{"compound": "CsH", "space_group": "Pm-3m", "measured": "CsH (Fm-3m): band gap 4.4 eV (at zero pressure)", "method": "DFT-HSE06", "calculated band gap [eV]": 3.65}